| Formula | Symmetry | System | expt. | Theory | Remark | Computed energy band gap [eV] |
|---|---|---|---|---|---|---|
| AlI | C2/m, monoclinic | - | - | rev-vdW-DF2 | - | 0.0 |
| GaSbSe₃ | - | 2D sheet, +2% biaxial strain in its plane | - | PBE | - | 0.0 |
| SrO | P63/mmc | started as wurtzite | SrO (rock-salt, Fm-3m): band gap 5.9 eV | PBE | - | 2.8 |
| SiSn | P3m1, trigonal | - | - | PBEsol | doubtful: the gap is so narrow that the bands may be crossed or inverted | 0.0 |
| C₂CdHgS₆ | R3̄, rhombohedral | - | - | r²SCAN | - | 0.5 |
| WTeO6 | P4mm | - | - | HSE06 | - | 2.1 |
| 2H-Te₂W | P6₃/mmc, hexagonal | - | Te2W (1T', 6-layer polytype): band gap 0.06 eV (quantum spin Hall monolayer on bilayer graphene/6H-SiC, ARPES) | HSE06@PBE | - | 1.2 |
| S₃TeW₂ | P3m1, trigonal | - | - | rSCAN | - | 0.5 |
| CdO₂Zn | Cmmm, orthorhombic | on the lattice of MgZnO2 | - | HSE06 | - | 1.6 |
| Co₁₂NbTi₃ | Cmmm, orthorhombic | at 2.5 GPa | - | vdW-DF-C09 | - | 0.0 |
| MoSe₂Te₂W | P6̄m2, hexagonal | - | - | LAK | - | 0.6 |
| B2 AuY | Pm-3m | - | - | PBE | - | 0.0 |
| S₂Sb₂Te | I4/mmm, tetragonal | at 1.5 GPa | - | PBE+D3(BJ) | - | 0.0 |
| AsB₃NP | Cm, monoclinic | at 5 GPa | - | r²SCAN | - | 0.2 |
| Ga3AlP4 | P-4m2 | - | - | HSE06@PBE | - | 2.3 |
| AlInN₂ | P3m1, trigonal | - | Al0.5In0.5N (alloy, wurtzite, P63mc): optical gap 2.56 eV (film, sputtered on sapphire, degenerate n-type 10^20-10^21 cm-3, Burstein-Moss shifted) | HSE06@PBE | - | 1.2 |